Calculated properties

We ran r²SCAN+rVV10 on the reaction F* + SiF3* → SiF4 (ligand's removal by a reducing agent's fragment; following SiF4 → SiF3* + F*; the grafted Si is bonded to three Ta of the surface) on bare Ta(110) surface (surface cell area 1.23 nm²) and found that its Si-F distance at the transition state (a bond that the reaction forms) is 1.90 Å, its Si-Ta distance at the transition state (a bond that the reaction breaks, shortest of 3) is 2.63 Å, its Si-Ta distance at the transition state (a bond that the reaction breaks, longest of 3) is 3.12 Å, its F-Ta distance at the transition state (a bond that the reaction breaks, shortest of 5) is 2.08 Å, its F-Ta distance at the transition state (a bond that the reaction breaks, longest of 5) is 3.96 Å and its lower bound on the transition state's imaginary frequency is 99 cm-1.